First-principles data

RPBE//r²SCAN+rVV10 gives an inhibitor layer of butanethiol (bound by BuSH + OH* → C4H9S* + H2O) on model Ru native oxide: disordered RuO₂ overlayer on Ru(0001), 3.8 OH per nm² (1.57 nm² surface unit cell) (remark: r2SCAN+rVV10 missed its lab check on layers' densities and losses; its electronic state is in doubt; one patch of a glass that a learned potential made; sensitive to the site) a coverage-dependent reaction energy per added molecule (0 to 0.6 molecules per nm²) of -0.68 eV, a coverage-dependent reaction energy per added molecule (0.6 to 1.3 molecules per nm²) of -0.68 eV, a coverage-dependent reaction energy per added molecule (1.3 to 1.9 molecules per nm²) of -0.32 eV, a coverage-dependent reaction energy per added molecule (1.9 to 2.5 molecules per nm²) of -0.15 eV, a coverage-dependent reaction energy per added molecule (2.5 to 3.2 molecules per nm²) of -0.50 eV and a coverage-dependent reaction energy per added molecule (3.2 to 3.8 molecules per nm²) of 0.13 eV. BEEF-vdW on rev-vdW-DF2 geometries predicts that an ordered monolayer of the silanetriol C18H40O3Si (O-H* + R-Si(OH)3 → O-Si(OH)2R* + H2O, R = octadecyl) on β-Si₃N₄(0001) with surface densities of 6.0 nm⁻² for OH and 6.0 nm⁻² for NH (remark: not checked against measurements; the silanes aren't cross-linked; a small difference, which magnifies errors) has a reaction energy ΔE_r per molecule inserted into the monolayer (from 2.00 to 4.00 molecules/nm², negative if downhill) of -0.6 eV. r²SCAN+rVV10 gives an inhibitor layer of diethyl disulfide (bound by Et2S2 → 2 C2H5S*) on clean TiN(100) (1.78 nm² surface unit cell) (remark: this method missed its lab check on layers' densities and losses) a coverage-dependent reaction energy per added molecule (0 to 0.6 molecules per nm²) of -2.97 eV, a coverage-dependent reaction energy per added molecule (0.6 to 1.1 molecules per nm²) of -2.88 eV, a coverage-dependent reaction energy per added molecule (1.1 to 1.7 molecules per nm²) of -2.88 eV and a coverage-dependent reaction energy per added molecule (1.7 to 2.2 molecules per nm²) of -2.69 eV. r²SCAN+rVV10 predicts that an inhibitor layer of (dimethylamino)trimethylsilane (bound by SiMe3(NMe2) → SiC5H14N* + H*) on bare CoSi2(111), ending in a Si-Co-Si trilayer (1.10 nm² cell) (remark: this method missed its lab check on layers' densities and losses) has a coverage-dependent reaction energy per added molecule (0 to 0.9 molecules per nm²) of -1.15 eV, a coverage-dependent reaction energy per added molecule (0.9 to 1.8 molecules per nm²) of -0.96 eV, a coverage-dependent reaction energy per added molecule (1.8 to 2.7 molecules per nm²) of -0.60 eV and a coverage-dependent reaction energy per added molecule (2.7 to 3.6 molecules per nm²) of 0.42 eV.